First-principles data

CoN in F-43m was studied in r²SCAN, where its volume dependence of the magnetic moment, ∂ln m/∂ln V equals 4.47 and its bulk modulus of elasticity equals 197 GPa.
Ga3Al11 in Immm was studied in r²SCAN, where its CIELAB lightness L* equals 94, its CIELAB red-green coordinate a* equals -1, its CIELAB b* (+ yellow, − blue) equals -1 and its C*_ab equals 1.